SrIr2As2 [I4/mmm] by r²SCAN => density ρ 10.24 g cm⁻³, mean nearest-neighbour (NN) spacing 2.632 Å, a 4.052 Å, c-axis lattice parameter 12.28 Å, avg. NN distance at the Ir site (4 neighbors) 2.460 Å
Zr-Cu-Zn compound Zr3CuZn2 [P4mm] by r²SCAN => density ρ 7.143 g cm⁻³, mean nearest-neighbour (NN) spacing 2.791 Å, a 3.153 Å, c-axis lattice parameter 10.94 Å, avg. NN distance at the Cu site (14 neighbors) 2.937 Å